[HSE] HfTaSi, film, in (001) orientation,, about 7 Å thick (on the ordered crystal's own axes), with Ti for the outermost Hf: work function = 3.83 eV
[EAM (force field)] TaCo2Ni (space group No. 119): stiffness matrix element C44 = 99.81 GPa, ν_H = 0.344, v_L (polycrystal) = 5.118 km/s, polycrystalline shear wave velocity = 2.495 km/s, Θ_D (elastic) = 362.6 K
[HSE] TaNbW2(110) (space group No. 123), 11.3 Å film: density of states within about 0.2 eV of the Fermi energy = 0.657 states/eV per atom
[GGA-PBEsol] Y2PbTe4 (space group No. 12): lowest zone-center optical phonon frequency (negative if imaginary) = 46.01 cm⁻¹
[HSE06+D3(BJ)] RhSbS3 (space group P21/m), sheet, 2 layers: CBM depth below vacuum = 4.54 eV
[HISS] SnGe3O8 (space group No. 10), nitrogen replacing oxygen (site 3 of 4), 1 in 32: theoretical widest band gap in the vicinity of the Fermi level = 4.571 eV, theoretical occupied-unoccupied gap = 4.571 eV, total magnetization of the cell = 1 Bohr magnetons, maximum local spin moment = 0.759 Bohr magnetons
[HSE] SnPb2O4 (space group No. 1): theoretical VBM–CBM gap = 2.85 eV
[SOGGA11] Sr2PdNi3Sn4 (space group No. 115), neutral missing tin atom (site 2 of 3), 30-atom cell, from the pure elements (remark: doubtful: it includes the strain energy of another functional's geometry): ΔE_f = 1.96 eV
[rVV10] Sn2ZnO3 (space group Pmmn), sheet, 2 layers: cleavage energy = 0.39 J/m^2
[GGA-PBEsol] Nb5MoSn2 (space group No. 115): bulk modulus B = 187 GPa
[PET-MAD-S 1.6 (machine-learned potential)] Zr2PdH2 (space group I4/mmm): atomic volume = 13.0 Å^3/atom
[r²SCAN] TaWN (space group No. 129): lattice parameter a = 3.080 Å, cell length c = 7.856 Å